PBEsol predicts that L21 HfNi$_{2}$Ga has a λ of 0.966 and a 300 K electron mean free path of 1.858 nm.
r2SCAN gives Al1 Li2 Pd1 [F-43m, cubic] (on the lattice of Li2AgAl) a λ of 0.451 and a 300 K electron mean free path of 9.443 nm.
PBEsol predicts that PtPd5 [P-6m2] (remark: doubtful) has a λ of 0.636.
r2SCAN predicts that IrO2 [Pa-3] has a λ of 0.348 and a 300 K electron mean free path of 5.091 nm.
r2SCAN predicts that Ag1 Lu2 Sn1 [Fm-3m, cubic] (on the lattice of Y2AgSn) has a λ of 0.875 and a 300 K electron mean free path of 2.142 nm.
r2SCAN gives ordered W$_{0.5}$Mo$_{0.5}$Rh [Pmm2, orthorhombic] a λ of 0.569 and a 300 K electron mean free path of 6.008 nm.
PBEsol predicts that N3 Ti2 Zr2 [C2/m, monoclinic] (on the lattice of Ti2V2N3) has a λ of 0.379 and a 300 K electron mean free path of 7.549 nm.
r2SCAN predicts that NbVTa2 [Fm-3m] (on the lattice of NbVMo2) has a λ of 1.174 and a 300 K electron mean free path of 2.675 nm.